DFT results

## SrCuSi3 (I4mm)
anisotropic Eliashberg theory in PBEsol results
superconducting transition temperature from anisotropic Eliashberg theory: 0.0 K

## HgBr2 (P-3m1)
r2SCAN+D4 results
DOS effective mass of electrons mde: 0.28 m_e
closest approach in energy of the next band to the lowest conduction band in the vicinity of the CBM: 3.56 eV
minimum directional electron effective mass: 0.29 m_e
electron effective mass in the heaviest direction: 0.29 m_e
energy separation to the next conduction band at the CBM: 3.66 eV
density of states effective mass of holes mdh: 4.56 m_e